First-principles data

Compound; Space group; Functional; Volume [Å3/atom]
monoclinic Hf5NbN6; C2/m, no. 12; r2SCAN; 11
WReCoB2; Imm2; r2SCAN; 10
monoclinic Co4MnS8; C2/m, no. 12; r2SCAN; 16
monoclinic Th4B2C4O; C2/m, no. 12; r2SCAN; 15